GGA-PBEsol predicts that CrCu3Te2Se2 in Cmm2 has a net magnetic moment μ of 0.12 Bohr magnetons per atom.
WC predicts that CoSc3N in Pm-3m has a net magnetic moment μ of 0.11 Bohr magnetons per atom.
AM05 predicts that Al3Fe2Mn in Cmmm has a net magnetic moment μ of 0.00 Bohr magnetons per atom.
HSE predicts that L10 platinum manganese has a net magnetic moment μ of 0.00 Bohr magnetons per atom.